Simulation summary

ScBiO3 (Cc, No. 9), (001) plane strained biaxially by -3% by PBE0 => calculated smallest valence-to-conduction band gap at the same k-point 4.823 eV, E_strained − E_unstrained 13.53 meV atom⁻¹, mean in-plane stress σ_∥ (positive = tensile) -5.492 GPa
LiSn2I5 (C2, No. 5), +2% uniaxial deformation along [100] by PET-OMAD-S+D3(BJ) (machine-learned potential) => V/N 34.7 A^3/atom